Calculated properties

Task: estimate the PBEsol result for the solute Au on the (111) surface of Ni (space group Fm-3m, cubic) (Au substituting for a surface-layer Ni atom at the foot of the close-packed B-type step (triangular microfacet) on unreconstructed vicinal (332), terrace width 11.3 Å, one Au per 7.3 Å of step).
Answer: Au magnetic moment 0.0 Bohr magnetons

Task: estimate the HSE06 on r2SCAN geometries result for Si diffusion by exchange with a vacancy in Ti2AlN (space group P63/mmc, hexagonal) (on the Al sublattice, in a pair with one Al vacancy) (remark: not checked against measurements; a hybrid on so coarse a k-mesh is unreliable in a metal; activation energies built on it missed their lab check).
Answer: migration energy in the (001) plane 0.80 eV

Q: What does HSE06 give for an O vacancy in a stack of monoclinic HfO2(010) sandwiched between TiN(001) electrodes (within the monoclinic HfO2 layer, d = 7.2 Å from the electrode's outermost plane, interface 2, 3 Hf neighbours, 9.4×10¹³ cm^-2) (remark: one site in one model)?
A: The charge state at the electrode Fermi level is 0.00 e, the change in the electrode's Bader electron count caused by the defect is 0.00 and the minimum Hf–Hf separation across the vacancy is 3.27 Å.

Q: What does B3LYP-D4/C-PCM give for the second transition state in the aqueous cleavage of the Si-O bond of Si(OSiH3)(OH)F-OSiH3 (a cluster model of SiO2) by water (helped by H3PO4) (3 further explicit waters, etchant at 1 mol/L, associative path; at this point: H transfer)?
A: The Si–O_LG distance (LG: leaving group) is 1.756 Å and the imaginary-mode frequency νi (magnitude) is 326 1/cm.

Q: What does r2SCAN on HSE06 geometries give for an In-on-Hf substitution (In_Hf) in monoclinic HfO2 (charge +1, spin 1, about C1 symmetry, nucleus: Hf with 7 O at 2.07 to 2.19 Å, 3.7 Å from the atom with the most spin) (remark: a lower, rearranged state exists)?
A: The Voronoi spin population of the atom is -0.017 electrons.

Task: estimate the r2SCAN result for an H atom (neighbours Ga at 1.66 Å (which has 3 O), Zn at 1.96 Å (2 O), Zn at 2.04 Å (4 O); nearest O at 2.66 and 2.67 Å) at an O vacancy holding one H (charge 0; as H on metal; the missing O was bonded to 1 Ga and 2 Zn; nearest metals Zn at 1.9 Å, Ga at 1.9 Å, Zn at 2.2 Å, Ga at 2.8 Å and Zn at 2.9 Å) in glassy InGaZnO4 (remark: not checked against measurements; a learned potential made the glass; the structure isn't a minimum in HSE06; this form is never the stable one in HSE06).
Answer: ¹H a_iso 55.2 MHz, ¹H A-tensor principal value (smallest by absolute value) 49.1 MHz, ¹H HFCC (intermediate-magnitude principal component) 49.9 MHz and largest-magnitude eigenvalue of the ¹H hyperfine matrix 66.4 MHz

Q: What does PBEsol on r2SCAN+rVV10 geometries give for Ga-substituted perovskite SrTiO3 (1 Ga_Ti + 1 H_i per 8 f.u.) (lowest-energy ordering sampled, stress-free Pm structure, pseudocubic axes labeled so that a ≤ b ≤ c) (remark: not checked against measurements; its symmetry isn't settled)?
A: The average Born effective charge of Sr along the a axis is 2.53 e, the avg. Sr Born effective charge (BEC, bb component) is 2.56 e, the mean strontium Born dynamical charge along c is 2.56 e, the average Born effective charge of Ti along the a axis is 6.81 e, the avg. Ti Born effective charge (BEC, bb component) is 6.46 e and the mean titanium Born dynamical charge along c is 6.91 e.

Task: estimate the optB88-vdW//rev-vdW-DF2 result for atomic Br on Mo(111) (remark: the same calculation in rev-vdW-DF2 missed its lab check on binding energies).
Answer: harmonic ΔG_ads at 200 °C, 10 Pa -3.10 eV, harmonic ΔG_ads at 300 °C, 10 Pa -2.90 eV and harmonic ΔG_ads at 400 °C, 10 Pa -2.70 eV

Task: estimate the harmonic transition-state theory on r2SCAN+rVV10//rev-vdW-DF2 result for the reaction CoCp(CO)* → Co(CO)* + (Cp)* on Co(0001) (remark: the same calculation in rev-vdW-DF2 missed its lab check on barriers; the saddle has no imaginary mode on a rigid slab; its magnetic state may differ from rev-vdW-DF2's; the barrier may be far too high, as the path may not begin at the reactant's lowest pose).
Answer: log₁₀ of the forward rate constant kf (s⁻¹) at 200 °C 6.4, log₁₀ of the forward rate constant kf (s⁻¹) at 300 °C 7.6, log₁₀ of the forward rate constant kf (s⁻¹) at 400 °C 8.5 and log10(k_rev/s⁻¹) at 300 °C, per site at unit coverages 10.0

Q: What does ωB97M-V//ωB97X-D3(BJ) give for the gas-phase dissociative electron attachment e⁻ + Ta(tBu)F4 → Ta(tBu)F3 + F⁻ (remark: not checked against measurements)?
A: The thermochemical threshold Eth(0 K) is 2.73 eV.

Q: What does r2SCAN on r2SCAN+rVV10 geometries give for an O atom (bonded to C, and to 2 Cu of the surface) of intact adsorbed HCHO on clean Cu(111) surface (surface coverage 1.14 nm⁻²)?
A: The O Bader charge (ground state) is -1.11 e, the Q_Bader of O (final state, incl. core-hole charge) is -0.76 e and the Bader electrons gained by the adsorbate upon core-hole creation (overestimates the charge transfer) is 0.82.

Task: estimate the LAK on r2SCAN geometries result for an O atom (bonded to 4 In; 3.03 Å from the defect) at an O vacancy (charge 0; the missing O was bonded to 3 In; nearest metals In at 1.5 Å, In at 1.8 Å, In at 3.0 Å, In at 3.6 Å and In at 3.7 Å) in glassy In2O3 (remark: such values missed their lab check; a learned potential made the glass).
Answer: electric quadrupole coupling constant C_Q of the O-17 nucleus 1.81 MHz